Calculated properties

crystal; space group; system; functional; remark; result
polar Pca2₁ phase of ZrO2 with 12.5 cat.% Sc and compensating vacancies on 3.12% of O sites; -; (111) film, 0% biaxial strain, Zr28Sc4O62 SQS cell, homogeneous polarization switching via the tetragonal phase; r2SCAN+rVV10; the polar phase is strongly distorted; "cell volume per cation at the saddle point 33.73 Å3; theoretical bandgap energy (at the transition state) 4.22 eV"
one Sc interstitial in porous carbon-doped oxide (SiCOH) with a methyl-to-Si ratio of 2/3; -; +1 charge state, average over supercells; r²SCAN; "the glass is a bond-switching model; a saddle is unconfirmed"; "Bader charge of Sc at the highest-energy point of the migration path 1.93 e; total spin moment at the transition state (TS) of the hop 0.0 μ_B; distance from Sc to its nearest atom at the transition state of migration 1.81 Å; E_strain of the glass (transition state of migration) 7.93 eV"
monoclinic hafnium oxide; P21/c; Ta on the Hf site paired with Lu on the Hf site, charge -1, spin 1/2, about C1 symmetry, nucleus: Hf with 7 O at 2.01 to 2.27 Å, 3.39 Å from the atom with the most spin; DD-PBE0 on HSE06 geometries; -; net spin within the atom's Voronoi cell 0.010 electrons
decomposition of surface-bound MoCl4 to surface-bound MoCl3 and Cl on Si-terminated Mo3Si(110) bearing an Cl precoverage of 7.4 per nm²; -; 1.35 nm² of surface per periodic cell; RPBE//rev-vdW-DF2; the layer rearranges into a higher form than its reference, and a lower one may exist; change in transition-state energy from the clean surface, with both energies relative to the gas 3.79 eV
decomposition of CH2NH2* into CHNH2* and H* over Ni/Si-terminated NiSi(010) (lattice constants ordered b < a < c); -; -; optB88-vdW//rev-vdW-DF2; not checked against measurements; ΔE_rxn (species adsorbed separately) 0.28 eV
initially bare α-quartz SiO2(0001), closed by siloxane bridges, after replacing 3.5 O per nm² by 2 F each; -; reaction O(surface) + 2 HF(g) → 2 F(surface) + H2O(g), 1.44 nm² cell; r2SCAN+rVV10; "not checked against measurements; a rebuilt layer, which a real surface needn't reach"; avg. reaction energy, initial coverage 2.8 nm⁻², final coverage as stated -1.66 eV
polar orthorhombic (Pca21) HfO2 with La on 3.12% of the cation sites and V on 3.12% of the cation sites; -; stress-free, one quasi-random Hf30LaVO64 cell; r2SCAN+rVV10; not checked against measurements; mean electronic dielectric constant 4.85
HCOOH* → HCO* + OH* on the Ru(0001) surface with 1.3 (Cp) nm⁻² preadsorbed; -; 1.59 nm² of surface per periodic cell; harmonic transition-state theory on r2SCAN+rVV10//rev-vdW-DF2; "the same calculation in rev-vdW-DF2 missed its lab check on clean surfaces' barriers; any barrier to entering the layer is left out"; common logarithm of the reaction probability per surface collision from the gas phase at 300 °C, layer blocking not included 0.0
cubic boron arsenide; F-43m; Sr on the B site; DD-RSH-CAM; this method missed its lab check; "(-1/0) defect level above the top of the valence band 0.91 eV; (-1/0) defect level below the bottom of the conduction band 0.88 eV"
α-alumina; -; La on the Al site paired with Hf on the Al site, ground-state configuration in each charge state; HSE06; "the supercell may bias an open shell's anisotropy; not checked against measurements"; "ΔEf (q = -1, EF = E_VBM) at a hydrostatic volume change ΔV/V0 = -1.5% 817 meV; ΔEf (q = -1, EF = E_VBM) at a hydrostatic volume change ΔV/V0 = +1.5% -798 meV; formation energy at -2% (001) biaxial strain relative to the unstrained crystal, charge state -1, Fermi level at the valence band maximum 1852 meV; formation energy at +2% (001) biaxial strain relative to the unstrained crystal, charge state -1, Fermi level at the valence band maximum -1988 meV; change in defect formation energy at -1% strain under uniaxial stress along [100] for charge state -1, most favorable orientation, Fermi level at the VBM 292 meV; change in defect formation energy at +1% strain under uniaxial stress along [100] for charge state -1, most favorable orientation, Fermi level at the VBM -404 meV"
bilayer of H-MoSeTe (Te-Mo-Se from the bottom) on H-MoSeTe (Se-Mo-Te from the bottom) sliding from AbA BcB to AbA CaC stacking; -; site letters run upward through the stack, cations lowercase and anions uppercase; HSE06-D3(BJ) on r2SCAN+rVV10 geometries; not checked against measurements; "change in the electrostatic potential discontinuity, top-side minus bottom-side vacuum 58.9 mV; switchable vertical polarization in 2D (half the absolute difference in areal dipole density between the two states) 0.261 pC/m"
amorphous 2:1:2 indium-gallium-zinc oxide; -; "Zn atom (bonded to 4 O; 3.71 Å from the defect) at an O vacancy holding one H (charge +1; as H on metal; the missing O was bonded to 3 In and 1 Zn; nearest metals In at 1.8 Å, Zn at 2.0 Å, In at 2.2 Å, Ga at 3.5 Å and Zn at 3.7 Å)"; LAK on r2SCAN geometries; "such values missed their lab check; a learned potential made the glass; includes a lasting rearrangement of the glass"; ⁶⁷Zn C_Q 25.3 MHz
Nb_Ti defect at a depth of 1.3 Å in Si-terminated C49-TiSi2(021); -; axes a < c < b; rev-vdW-DF2; the real surface would probably be partly covered by its own adatoms; "Nb height above the topmost atoms of the clean surface -1.32 Å; Nb off-centering distance 0.03 Å; Nb–Si nearest-neighbour distance 2.57 Å; Nb Bader charge 0.82 e; maximum relaxation distance of any host atom 0.04 Å"
surface reaction RuO4* → RuO3* + O* on CsCl-type RuSi (110), Ru/Si-terminated, carrying 4.1 I per nm² beforehand; -; 0.97 nm² of surface per periodic cell; harmonic transition-state theory on optB88-vdW//rev-vdW-DF2; "the same calculation in rev-vdW-DF2 missed its lab check on clean surfaces' barriers; the surface itself rearranges; the layer rearranges into a higher form than its reference, and a lower one may exist; an earlier saddle may be higher; may be too fast, as any rise to the separated fragments isn't counted"; "log10 of the forward rate constant in s⁻¹ at 200 °C 13.0; log10 of the forward rate constant in s⁻¹ at 300 °C 13.1; log10 of the forward rate constant in s⁻¹ at 400 °C 13.1; common logarithm of the reaction probability per surface collision from the gas phase at 300 °C, layer blocking not included 0.0"
the aqueous cleavage of the Si-N bond of SiF3-NHSiH3 (a cluster model of silicon nitride) by HF2⁻ with NH4⁺; -; 3 further explicit waters, etchant at 1 mol/L, its parts already together, associative path; PBE0-D3(BJ)/SMD//B3LYP-D4; this method missed its lab check; "free energy of the adduct INT4 relative to the isolated reactants at 25 °C -43.3 kJ/mol; Gibbs energy change from the separated reactants to the fifth transition state (Si–N bond rupture) at 25 °C -13.1 kJ/mol"
GaF3(01-12) at its fivefold site; -; ligand transfer F* + BBr3 → Br* + BFBr2, which hands Br to a top Ga atom (originally bonded to 5 F), simulation cell with a 2.01 nm² cross-section parallel to the surface; HSE06-D3(BJ)//r2SCAN+rVV10; "r2SCAN+rVV10 missed its lab check on barriers; a lower path may exist; the saddle may be that of another motion"; "barrier height measured from the adsorbed state 0.17 eV; ETS − E_separated reactants -1.05 eV; backward barrier from the adsorbed product state 0.08 eV"
CCHCHCHCHC on the (111) surface of platinum; -; -; rev-vdW-DF2; this method missed its lab check; E_form using CH4 gas and H2 gas as references 6.06 eV
MFM capacitor at 0 V (ferroelectric: tetragonal P4mm PbTiO3 (001), both electrodes: Ir (001)); -; 16 cation planes thick, ending in TiO2 below and PbO above, fcc Ir strained to fit the film, abrupt single-domain model, at the top electrode; TASK on r2SCAN+rVV10 geometries; "the same calculation in r2SCAN+rVV10 missed its lab check; carriers spilled into the film in r2SCAN+rVV10, so barriers and fields reflect a pinned band edge, not the interface; includes any change in the interface's bonding"; n-type SBH difference between polarization states (away from minus toward the electrode) -0.27 eV
α-Ga2O3 (R-3c) with Sb on 6.25% of the Ga sites (2.6×10²¹ cm⁻³); -; periodic array of neutral dopants, at the undoped r2SCAN lattice, no spin-orbit coupling; LAK on r2SCAN geometries; not checked against measurements; "doped-to-undoped conduction band velocity ratio at the filling level for one electron per dopant, corrected for supercell band folding 0.91; fraction of spectral weight remaining in the unfolded conduction band at the one-electron-per-dopant filling level 70 %; Sb character of the conduction band at the Fermi level corresponding to one electron per dopant 11 %; conduction-band character from the original atom on the dopant site before substitution, at the one-electron-per-dopant Fermi level 3.3 %"
a-Ga-Zn-O (cation ratio Ga:Zn = 2:1); -; "O atom (bonded to 2 Ga; to 2 Ga and 1 Zn without the defect; 1.60 Å from the defect) at interstitial H (charge +1; as a hydroxyl; nearest metals Ga at 2.3 Å, Ga at 2.5 Å, Ga at 2.5 Å, Ga at 2.7 Å and Zn at 2.8 Å)"; r²SCAN; "such values missed their lab check; a learned potential made the glass; includes a lasting rearrangement of the glass; the sign means little, as η is near 1"; "¹⁷O quadrupolar coupling constant C_Q 3.70 MHz; asymmetry parameter η of the electric field gradient tensor 0.94"
a 4-atom Re cluster on monolayer MoSe2; -; lowest form found, unreacted with the surface; r2SCAN+rVV10; "this method missed its lab check; rests on an intact structure that is metastable against reacting with the surface"; "Eb/n relative to isolated adatoms (positive = attractive) 2.66 eV; E_(N−1) + E1 − EN (adsorbed clusters and isolated adatom) 3.99 eV; excess energy per atom relative to the bulk metal 4.01 eV; cluster binding energy per atom with respect to atoms in vacuum (> 0 if bound) 3.95 eV; reaction energy for dissociation into adsorbed fragments of 2 and 2 atoms 4.63 eV"
reaction Zr(CH3O)(MeCp)2(CH3)* + H* → Zr(CH3O)(MeCp)2* + CH4* on Al-terminated D023-ZrAl3(110); -; -; rev-vdW-DF2; this method missed its lab check; transition-state energy relative to the separately adsorbed reactants 0.66 eV
V_Si near the interface of HfO2-capped SiO2 on Si0.75Ge0.25(001) strained to Si; -; 1.6 Å into the Si0.75Ge0.25 from interface 4, lower (001) Si0.75Ge0.25 surface against SiO2, 4 Si nearest neighbours; HSE06; "one site in one model; one charge is only metastable; the defect moves or rebonds away from this site; includes a wider rearrangement of the stack; this method missed its lab check"; "thermodynamic charge-state transition energy (+2/+1) from the valence band top of Si0.75Ge0.25 -0.22 eV; trap depth below the Si0.75Ge0.25 conduction band edge, +2/+1 transition 1.13 eV; Fermi level above the amorphous HfO2 VBM at which charge states +2 and +1 have equal formation energy 3.28 eV; depth of the (+2/+1) defect level below the conduction band edge of amorphous HfO2 2.27 eV; Fermi level above the amorphous SiO2 VBM at which charge states +2 and +1 have equal formation energy 3.85 eV; depth of the (+2/+1) defect level below the conduction band edge of amorphous SiO2 3.62 eV"
the reaction Al(N(CH3)2)3* → Al(N(CH3)2)2* + N(CH3)2* on Al-terminated θ-CuAl2(001) precovered with 3.8 N(CH3)2 per nm²; -; 1.83 nm² cell; rev-vdW-DF2; "the surface itself rearranges; the layer rearranges into a higher form than its reference, and a lower one may exist"; "Al-N bond length in the transition state (breaking bond) 3.10 Å; abs(ν_imag) at the TS, rigid slab 80 cm-1; ΔZPE‡ (forward) -0.03 eV"
a-In-Ga-O (cation ratio In:Ga = 1:2); -; "Ga atom (bonded to 4 O; 3.40 Å from the defect) at an O vacancy holding two H (charge 0; as two H on metals; the missing O was bonded to 2 In and 1 Ga; nearest metals Ga at 1.9 Å, Ga at 2.7 Å, In at 2.9 Å, Ga at 3.2 Å and In at 3.3 Å)"; r²SCAN; "not checked against measurements; a learned potential made the glass; with the core hole its sign may differ"; "initial-state Ga 1s core-level shift (CLS) from the mean Ga binding energy in the defect-free film 0.14 eV; initial-state gallium 1s core-electron binding energy minus that of the same atom without the defect -0.27 eV"
ordered Hf0.5Zr0.5O2; P-1; Re on the Zr site, ordered alloy; G0W0 from r2SCAN + r2SCAN relaxation energies; "spin-orbit coupling matters here, and is left out; less sure for a partly filled d or f shell; an unsure finite-size correction; a charge may not be stable; the host's gap may be too narrow; not converged with the cell's size; not checked against measurements"; (-5/-4) defect level above the top of the valence band 5.00 eV
NiAl; Pm-3m; Mn-C pair (Mn on Al's site and C off-centre on a vacant Ni site), CsCl type structure, 108-site supercell; PBEsol on rescaled r2SCAN geometries; "not checked against measurements; the lone C has another site of nearly the same energy; may include binding to the vacancy beside C; only an order of magnitude, with no vibrational entropy"; "log10 of the equilibrium association constant K = [XY]/([X][Y]) in dilute solution at 100 °C (pair and free-solute concentrations per host atom) 12.1; log10 of the equilibrium association constant K = [XY]/([X][Y]) in dilute solution at 400 °C (pair and free-solute concentrations per host atom) 7.1"
monoclinic gallium oxide; -; Na on the Ga site, Ga sublattice position coordinated by 6 O atoms, mean separation 2.00 Å, total spin magnetization 1 μB (charge state +1), 0 μB (charge state 0); r²SCAN; "the spin is unsure; from an extrapolated curve; such barriers missed their lab check, and real ones can be far lower"; electron capture barrier from Marcus theory (initial charge state +1) 2.28 eV
InAlP2 (space group P-4m2) with 12.5% of the In atoms replaced by C (1.4×10²¹ cm⁻³); -; long-range-ordered alloy, q = 0 dopant with periodic images, r2SCAN lattice of the undoped host, site point group m, no SOC; TASK on r2SCAN geometries; "not checked against measurements; another form is close in energy, and other methods may prefer it; the valence band edge is ill-defined"; "theoretical mean position of the second-lowest majority-spin-channel impurity band within the gap with respect to the valence-band top 2.28 eV; theoretical minimum energy of the second-lowest majority-spin defect band within the gap, measured from the valence-band edge 1.90 eV; theoretical E_top of the second-lowest majority-spin gap impurity band, referenced to EV 2.49 eV; occupation of the second-lowest majority-spin in-gap impurity band 0.0 %; share on C of the second-lowest majority-spin impurity band in the gap 15 %; proportion of the second-lowest in-gap impurity band localised on the neighbours of C (majority spin) 34 %"
platinum dialuminide; Fm-3m; Mo diffusing by the vacancy mechanism, substitutional on the Al site, paired with V_Al; PBEsol on r2SCAN geometries; -; transition-state molybdenum magnetic moment 0.56 μ_B
amorphous 1:3:6 indium-gallium-zinc oxide; -; "O atom (neighbours Ga at 1.81 Å (which has 4 O), Zn at 1.89 Å (4 O), Zn at 1.93 Å (3 O); 3.2 Å from the defect) at an O vacancy holding one H (charge -1; as H on metal; the missing O was bonded to 1 Ga and 3 Zn; nearest metals Zn at 1.7 Å, Ga at 1.8 Å, Zn at 2.1 Å, Zn at 2.1 Å and Ga at 3.4 Å)"; r2SCAN ΔSCF; "not checked against measurements; a learned potential made the glass; it may ionize in a larger cell; metals trap two of the electrons, and in HSE06 such forms are almost never as stable as charge +1; without the cell's charged background, about 0.2 eV higher per unit of positive charge"; ΔBE(O 1s) relative to the O mean in the defect-free film -0.42 eV
zinc-blende gallium phosphide; -; Ga vacancy defect paired with N on the P site, charge -2, spin 1/2, about C1 symmetry, nucleus: N with 3 Ga at 1.91 Å, part of the defect, 4.11 Å from the atom with the most spin; HSE06; -; "isotropic part of the nitrogen-14 hyperfine tensor -0.16 MHz; axial part b of the ¹⁴N hyperfine interaction (A∥ = a_iso + 2b) 0.13 MHz; ¹⁴N NQCC -3.55 MHz; ηQ 0.03; net spin within the atom's Voronoi cell 0.003 electrons; Np↑ − Np↓ in the atom's PAW sphere 0.001 electrons"